We ran r2SCAN on a (111)-oriented MgNb35N18 surface (Cm) and found that its surface formation energy is 2.48 J/m^2.
When Sc9Mg3B12F2 (P31m) is calculated with r2SCAN, the compression modulus is 113 GPa.